Computed values

TiF + Cl⁺ + 2e⁻ channel in the electron ionization of gas-phase TiFCl
functional: ωB97M-V//ωB97X-D3(BJ)
remark: not checked against measurements
0 K thermochemical threshold energy: 17.96 eV

N dangling bond bonded to two Si, close to the interface of Si$_3$N$_4$ on (001) Si, 0.5 Å into the amorphous Si3N4 from interface 2, total charge 0, reaction: N• + H2 → N-H + H
functional: r²SCAN+rVV10 + transition-state theory with a kT/h prefactor
remark: one path at one site in one model; the released atom ends up bonded, not free; a carrier stays in the bands, so the reacting atoms have another charge; not checked against measurements
log10 k$_f$ (k$_f$ in s⁻¹, ZPE-corrected) at 125 °C: 10.7
log10 k$_f$ (k$_f$ in s⁻¹, ZPE-corrected) at 400 °C: 11.9
log10 of the backward rate constant in s⁻¹, including ZPE correction, at 125 °C: -5.4
log10 of the backward rate constant in s⁻¹, including ZPE correction, at 400 °C: 2.3